Computed values

- clean strained-Si (001) surface (2×1, +1.5% in-plane strain), neutral Bi atom on Si's site, periodic surface cell, 2.44 nm²: rev-vdW-DF2//r²SCAN+rVV10 (remark: r2SCAN+rVV10 missed its lab check; the reference's carrier lies at the surface, so it depends on that one's depth) segregation energy from the ninth atomic layer to the sixth atomic layer (negative if favourable) -0.13 eV
- clean dimer-reconstructed Si(001)-2×1, four dimers per supercell, neutral In atom on Si's site, periodic surface cell, 1.18 nm²: HSE06-D3(BJ)//r²SCAN+rVV10 (remark: r2SCAN+rVV10 missed its lab check; its electronic state is in doubt; may include the trapping of the dopant's carrier) segregation energy from the ninth atomic layer to the sixth atomic layer (negative if favourable) -0.07 eV